DFT results

Si(100)-(2×1), with one F on each dimer atom, etch step (*Si)SiF3 + HF(g) → *SiH + SiF4(g) (HF breaking the last Si-Si back bond; once the site has reacted with 2 F2; Ge in place of one of the site's Si neighbours), 1.18 nm² cell by RPBE//r2SCAN+rVV10 (remark: not checked against measurements) -> adsorption energy E_ads prior to reaction, with negative values for exothermic adsorption 0.21 eV, energy change of reaction, separated reactants to products after desorption -1.99 eV, energy of the adsorbed product state with respect to the separated reactants -1.76 eV, desorption energy of the volatile product -0.23 eV
amorphous SiO₂ with a surface OH concentration of 4.1 × 10¹⁴ cm⁻², etch step (*O)3SiF + SF4(g) → (*O)2SiF2 + *OSF3 (SF4 breaking the Si-O back bond), fourfold-coordinated Si, initially 1.58 Å from F and 1.60/1.61/1.63 Å from its O neighbors, 1.60 Å bond dissociates, 1.45 nm² simulation cell by RPBE//r2SCAN+rVV10 (remark: not checked against measurements; one patch of a glass that a learned potential made; one site of one small amorphous model; the reference surface relaxed to a lower form; the surface is metastable, as it has a lower form) -> adsorption energy ΔE_ads of the unreacted species (more negative = more strongly bound) 0.07 eV, reaction energy from separated reactants to product 1.18 eV